Calculated properties

formula, symmetry, functional, B0 [GPa]
SrCa2As2, P-3m1, PET-OMAD-S (machine-learned potential), 38
Ge7Si3C4, R3m, PET-MAD-S 1.6 (machine-learned potential), 106